Simulation summary

PBEsol gives the band of the O-C stretch of CH3 bonded to O (the 3rd highest in wavenumber of 3 such; one mode per cell) at the reacting site before the step O-Hf(OMe)3* + H2S → O-Hf(OMe)2(SH)* + MeOH (earlier: Hf(OMe)4 monomer binds at O-H and loses OMe as MeOH) on SiO₂(101) (α-cristobalite, 4.9 single silanols/nm²) (computational cell 1.6 nm² in area) (remark: not checked against measurements) a per-cell infrared absorption intensity for light polarized normal to the surface of 7.2 km/mol.